Calculated properties

Compound & System & Functional & Remark & Result \\
\hline
CH$_{3}$C(C)CH$_{2}$(a) → CH$_{3}$C(C)CH(a) + H(a) on the Ni(111) facet & - & harmonic transition-state theory on rev-vdW-DF2 & this method missed its lab check on barriers & log10 of the forward rate coefficient in s⁻¹ at 200 °C 9.0; log10 of the forward rate coefficient in s⁻¹ at 300 °C 9.7; log10 of the forward rate coefficient in s⁻¹ at 400 °C 10.3; 300 °C reverse rate constant per site at unit coverages, log10(k/s⁻¹) 8.0 \\
(CH3)3CN adsorbed on Mo(111) & - & RPBE//rev-vdW-DF2 & the same calculation in rev-vdW-DF2 missed its lab check & ΔE$_{form}$ with CH$_{4}$, NH$_{3}$ and H$_{2}$ gases as the energy reference 3.45 eV \\
indium gallium oxide (amorphous, 1 In per 1 Ga) & Ga atom (neighbours O at 1.84, 1.84 and 1.89 Å; H at 1.66 Å; nearest metal Ga at 3.12 Å; 1.66 Å from the defect) at an O vacancy holding one H (charge -1; as H on metal; the missing O was bonded to 1 In and 2 Ga; nearest metals Ga at 1.9 Å, Ga at 2.1 Å, In at 2.2 Å, In at 3.5 Å and Ga at 3.7 Å) & r²SCAN & such values missed their lab check; a learned potential made the glass; metals trap two of the electrons, and in HSE06 such forms are almost never as stable as charge +1 & C_Q(⁷¹Ga) -13.7 MHz; electric field gradient asymmetry parameter 0.51 \\
amorphous form of Ga$_{2}$O$_{3}$ & O atom (bonded to 3 Ga; 3.37 Å from the defect) at an O vacancy holding one H (charge +1; as H on metal; the missing O was bonded to 3 Ga; nearest metals Ga at 1.8 Å, Ga at 2.0 Å, Ga at 2.3 Å, Ga at 3.1 Å and Ga at 3.2 Å) & r²SCAN & not checked against measurements; a learned potential made the glass; without the cell's charged background, about 0.2 eV higher per unit of positive charge; with the core hole its sign may differ & O 1s BE shift (initial state only) vs. mean O BE of the defect-free film 0.37 eV; ΔE$_{B}$(O 1s, initial state) with respect to the same site in the defect-free cell -0.01 eV \\